Simulation summary

intermetallic VMn2Ni9 in P4/mmm, No. 123 | r2SCAN + SOC | orbital contribution to the Mn magnetic moment with spins oriented along the c axis 0.013 Bohr magnetons | μ_orb of Mn (spins ∥ a) 0.013 Bohr magnetons
copper chromium hafnium sulfide CuCrHfS4 in P2/m, No. 10 | r2SCAN + SOC | orbital magnetic moment of chromium with spins along the b axis -0.018 Bohr magnetons | orbital moment μL of Cr for spins parallel to [0.63 0 1] -0.017 Bohr magnetons
intermetallic TaCoNiRh in Pmmm, No. 47 | r2SCAN + SOC | orbital contribution to the Ta magnetic moment with spins oriented along the c axis -0.010 Bohr magnetons | orbital contribution to the Ni magnetic moment with spins oriented along the c axis 0.011 Bohr magnetons | μ_orb of Ta (spins ∥ a) -0.008 Bohr magnetons
intermetallic FeRu3Ga2 in P4/mmm, No. 123 | r2SCAN + SOC | orbital moment μL of Fe with magnetisation parallel to [1 −1 0] 0.054 Bohr magnetons | orbital contribution to the Fe magnetic moment with spins oriented along the c axis 0.056 Bohr magnetons
intermetallic La2Co2In in Immm, No. 71 | r2SCAN + SOC | orbital moment μL of Co for spins parallel to [1 −0.26 0] 0.081 Bohr magnetons
cobalt nickel platinum nitride CoNi2PtN in P4/mmm, No. 123 | r2SCAN + SOC | orbital contribution to the Co magnetic moment with spins oriented along the c axis 0.036 Bohr magnetons | orbital moment μL of Co with magnetisation parallel to [110] 0.051 Bohr magnetons | orbital moment μL of Ni with magnetisation parallel to [110] 0.011 Bohr magnetons
Mg2MnBr6 in P-31m | r2SCAN + SOC | orbital contribution to the Mn magnetic moment with spins oriented along the c axis 0.013 Bohr magnetons | orbital moment μL of Mn with magnetisation parallel to [1 −1 0] 0.013 Bohr magnetons
gadolinium indium telluride GdInTe2 in R-3m, No. 166 | r2SCAN + SOC | orbital moment μL of Gd for spins parallel to [0.29 0.58 1] 0.027 Bohr magnetons
intermetallic Hf2Fe3Pt in P63/mmc, No. 194 | r2SCAN + SOC | orbital contribution to the Hf magnetic moment with spins oriented along the c axis -0.012 Bohr magnetons | μ_orb of Hf (spins ∥ a) -0.018 Bohr magnetons
manganese tetraboride (MnB4) in Pnnm, No. 58 | r2SCAN + SOC | orbital magnetic moment of manganese with spins along the b axis -0.009 Bohr magnetons
barium lanthanum manganese selenide BaLaMn2Se5 in P4/mmm, No. 123 | r2SCAN + SOC | orbital contribution to the Mn magnetic moment with spins oriented along the c axis 0.016 Bohr magnetons | μ_orb of Mn (spins ∥ a) 0.022 Bohr magnetons
MoCrCoIr in Pmmm | r2SCAN + SOC | orbital contribution to the Mo magnetic moment with spins oriented along the c axis 0.008 Bohr magnetons | orbital contribution to the Ir magnetic moment with spins oriented along the c axis 0.014 Bohr magnetons | μ_orb of Mo (spins ∥ a) -0.008 Bohr magnetons | μ_orb of Cr (spins ∥ a) 0.007 Bohr magnetons
intermetallic Ti5TaCo4 in P4/mmm, No. 123 | r2SCAN + SOC | orbital contribution to the Ta magnetic moment with spins oriented along the c axis -0.007 Bohr magnetons
LaCrPoO6 in P-31c | r2SCAN + SOC | orbital moment μL of Cr for spins parallel to [0.19 0 1] -0.028 Bohr magnetons
intermetallic Fe8Ir in I4/mmm, No. 139 | r2SCAN + SOC | orbital contribution to the Ir magnetic moment with spins oriented along the c axis 0.051 Bohr magnetons | μ_orb of Ir (spins ∥ a) 0.056 Bohr magnetons
iron nickel boride Fe2Ni8B in Immm, No. 71 | r2SCAN + SOC | μ_orb of Fe (spins ∥ a) 0.052 Bohr magnetons | orbital magnetic moment of iron with spins along the b axis 0.051 Bohr magnetons